First-principles data

crystal, symmetry, method, volume [Å³/atom]
K2NiF4-type Ba2S4Zr, -, r2SCAN+rVV10, 27.7
Se4SnZr, "P-3m1, No. 164", rev-vdW-DF2, 25.8
Pt8V, "I4/mmm, No. 139", r²SCAN, 15.0
CsO8P3, "P-3, No. 147", r2SCAN+rVV10, 13.6